First-principles data

Calculations on the (N(O)–Sr(La)) defect complex in hexagonal lanthana [P-3m1] (charge +3, at a 4-fold site of O, C1 but nearly Cs symmetry, local vibrational mode: the 3rd highest of 3, mostly of atoms other than the defect's N) with r2SCAN meta-GGA (remark: its lab check passed, but had no case like this) yield an isotope shift of the harmonic wavenumber (¹⁵N in place of ¹⁴N at the defect's N) of -2.0 cm-1.
Calculations on the gas-phase reaction In(OiPr) → InH + Me2CO with transition-state theory on ωB97M-V (remark: not checked against measurements; the saddle lies below the separated products) yield a log10 of the high-pressure rate constant in s⁻¹ (200 °C) of -0.3 and a log10 of the high-pressure rate constant in s⁻¹ (300 °C) of 2.1.